Calculated properties

Formula	Method	Result
tin disulfide (0001)/gallium(II) sulfide (0001)	r2SCAN+rVV10	work of separation (WoS) 0.272 J/m2; shortest interatomic distance across the interface 3.72 angstrom; interface dipole barrier 0.0125 eV
strontium oxide (100) grown on Y<sub>2</sub>MoO<sub>6</sub>(010)	r2SCAN+rVV10 with HSE06 band edges	valence-band edge of the film above that of the substrate 0.0174 eV; conduction-band edge of the film above that of the substrate 1.46 eV